Computed values

ScGeO (space group No. 129) / GGA-PBEsol / ρ_calc 4.82 g/cm³ / E_compound − E_competing phases 74 meV/atom / electronic density of states at the Fermi level N(EF) 0.19 per eV per atom
hafnium monosulfide (HfS) (space group No. 109) / r²SCAN / ρ_calc 10.23 g/cm³ / E_compound − E_competing phases 27 meV/atom
Nb2O3F3 (space group No. 166) / r²SCAN+rVV10 / ρ_calc 3.89 g/cm³ / E_compound − E_competing phases -17 meV/atom / E_coh per atom 6.24 eV per atom / electronic density of states at the Fermi level N(EF) 0.31 per eV per atom
K2CuV2O7 (space group No. 113) / r²SCAN+rVV10 / ρ_calc 3.04 g/cm³ / E_compound − E_competing phases 17 meV/atom / E_coh per atom 5.24 eV per atom
Al3SbTe3 (space group Pmm2) / r²SCAN+rVV10 / ρ_calc 4.45 g/cm³ / E_compound − E_competing phases 9 meV/atom / E_coh per atom 3.51 eV per atom
Ge3As4 (space group No. 215) / r²SCAN / ρ_calc 5.27 g/cm³ / E_coh per atom 3.31 eV per atom
PdPt2 (space group P63/mmc) / r²SCAN / ρ_calc 18.12 g/cm³ / E_compound − E_competing phases 28 meV/atom / E_coh per atom 5.16 eV per atom / electronic density of states at the Fermi level N(EF) 1.78 per eV per atom
Sc4FeRu4Rh (space group No. 83) / r²SCAN / ρ_calc 7.88 g/cm³ / E_compound − E_competing phases 41 meV/atom / E_coh per atom 5.68 eV per atom / electronic density of states at the Fermi level N(EF) 0.50 per eV per atom
Fe2Se3S (space group No. 4) / r²SCAN+rVV10 / ρ_calc 6.78 g/cm³ / E_compound − E_competing phases 20 meV/atom / E_coh per atom 3.88 eV per atom
PaNiC2 (space group P4/nmm) / r²SCAN / ρ_calc 11.22 g/cm³ / E_coh per atom 6.90 eV per atom / electronic density of states at the Fermi level N(EF) 0.236 per eV per atom
Ag3Cd2In (space group No. 164) / r²SCAN / ρ_calc 9.63 g/cm³ / E_compound − E_competing phases 22 meV/atom / E_coh per atom 2.23 eV per atom / electronic density of states at the Fermi level N(EF) 0.22 per eV per atom
W2SiS6 (space group No. 164) / r²SCAN+rVV10 / ρ_calc 5.99 g/cm³ / E_compound − E_competing phases 41 meV/atom / E_coh per atom 5.27 eV per atom
wolframite-type gallium niobate / r²SCAN / ρ_calc 5.91 g/cm³ / E_compound − E_competing phases -11 meV/atom / E_coh per atom 6.00 eV per atom
Ti2InN (space group No. 129) / r²SCAN / ρ_calc 6.30 g/cm³ / E_compound − E_competing phases 150 meV/atom / E_coh per atom 5.19 eV per atom / electronic density of states at the Fermi level N(EF) 0.43 per eV per atom; vs experimental value: Ti2InN (hexagonal, P63/mmc): density = 6.54 g/cm³ (X-ray density)
Be2SiSe4 (space group No. 82) / r²SCAN / ρ_calc 4.28 g/cm³ / E_compound − E_competing phases 56 meV/atom / E_coh per atom 3.90 eV per atom
CsRbHfWB2O9 (space group No. 4) / r²SCAN / ρ_calc 4.55 g/cm³ / E_coh per atom 6.31 eV per atom
Mg2TaN2 (space group No. 166) / r²SCAN+rVV10 / ρ_calc 6.87 g/cm³ / E_compound − E_competing phases 183 meV/atom / E_coh per atom 5.27 eV per atom / electronic density of states at the Fermi level N(EF) 0.30 per eV per atom
Co2Si (space group Pnma) / r²SCAN / ρ_calc 7.74 g/cm³ / E_compound − E_competing phases 4 meV/atom / E_coh per atom 5.02 eV per atom / electronic density of states at the Fermi level N(EF) 0.47 per eV per atom; vs experimental value: density = 7.28 g/cm³ (273 K)
Ba8O7 (space group No. 225) / LDA / ρ_calc 6.26 g/cm³ / E_compound − E_competing phases 46 meV/atom / electronic density of states at the Fermi level N(EF) 0.20 per eV per atom
Zr2TiN4 (space group P21/c) / r²SCAN / ρ_calc 5.75 g/cm³ / E_coh per atom 6.76 eV per atom
InGa7N8 (space group No. 156) / HSE / ρ_calc 6.34 g/cm³ / E_compound − E_competing phases 84 meV/atom
Ti3P-type Ta3Ge / r²SCAN / ρ_calc 14.81 g/cm³ / E_compound − E_competing phases -39 meV/atom / E_coh per atom 7.27 eV per atom / electronic density of states at the Fermi level N(EF) 0.47 per eV per atom; vs experimental value: Ta3Ge (Fe3P type, I-4): density = 14.83 g/cm³ (X-ray density, X-ray powder diffraction)
thulium dihydride (TmH2) (space group No. 225) / GGA-PBEsol / ρ_calc 8.94 g/cm³ / E_compound − E_competing phases -23 meV/atom / electronic density of states at the Fermi level N(EF) 0.20 per eV per atom; vs experimental value: density = 8.61 g/cm³ (fluorite)
Ga7AlSb4As4 (space group No. 111) / r²SCAN+rVV10 / ρ_calc 5.32 g/cm³ / E_compound − E_competing phases 31 meV/atom / E_coh per atom 3.34 eV per atom